DFT (r2SCAN) run on ZrSi2C3 (space group Imm2, No. 44), uniaxial strain ε = -1.5% along [010] finished: wavenumber of the lowest-lying optical phonon at the Brillouin zone centre (negative if imaginary) = 174.0 cm^-1
DFT (PBEsol) run on In5As2Sb3 (space group R3m, No. 160), +1.5% isotropic strain within the (11-20) plane finished: wavenumber of the lowest-lying optical phonon at the Brillouin zone centre (negative if imaginary) = 25.62 cm^-1
DFT (PBEsol) run on La2Pt2Al (space group Immm) finished: wavenumber of the lowest-lying optical phonon at the Brillouin zone centre (negative if imaginary) = 81.73 cm^-1
DFT (PBEsol) run on CoSi2 (space group I4/mcm), at 1.5 GPa finished: wavenumber of the lowest-lying optical phonon at the Brillouin zone centre (negative if imaginary) = 176.7 cm^-1
DFT (PBEsol) run on KAsF4 (space group C2), +1.5% biaxial strain in the (001) plane, other dimensions held finished: wavenumber of the lowest-lying optical phonon at the Brillouin zone centre (negative if imaginary) = 67.33 cm^-1, average electronic part of the relative permittivity = 2.182, directionally averaged long-wavelength refractive index = 1.477
DFT (PBEsol) run on InLi2RbBr5Cl (space group P1, No. 1), 1 GPa finished: wavenumber of the lowest-lying optical phonon at the Brillouin zone centre (negative if imaginary) = 42.86 cm^-1, average electronic part of the relative permittivity = 3.174, directionally averaged long-wavelength refractive index = 1.782
DFT (r2SCAN) run on CdCu2GeSe3Te (space group Cm, No. 8), uniaxial strain ε = -1% along [010] finished: wavenumber of the lowest-lying optical phonon at the Brillouin zone centre (negative if imaginary) = 45.66 cm^-1
SevenNet-0 (machine-learned potential) run on SnGeSi6 (space group Pmm2, No. 25), +1.5% shear, axes [010] and [001] finished: wavenumber of the lowest-lying optical phonon at the Brillouin zone centre (negative if imaginary) = 78.84 cm^-1
DFT (r2SCAN) run on SnPbTi2Zr2 (space group I4mm, No. 107) finished: wavenumber of the lowest-lying optical phonon at the Brillouin zone centre (negative if imaginary) = 75.48 cm^-1
DFT (PBEsol) run on Mo3Ir (space group Pm-3n), -2% uniaxial strain along [111] finished: wavenumber of the lowest-lying optical phonon at the Brillouin zone centre (negative if imaginary) = 88.51 cm^-1
SevenNet-0 (machine-learned potential) run on L12 Mn3Ge (space group Pm-3m, No. 221) finished: wavenumber of the lowest-lying optical phonon at the Brillouin zone centre (negative if imaginary) = -27.77 cm^-1
DFT (r2SCAN) run on BiSeO (space group I4/mmm, No. 139), 4 GPa finished: wavenumber of the lowest-lying optical phonon at the Brillouin zone centre (negative if imaginary) = 53.21 cm^-1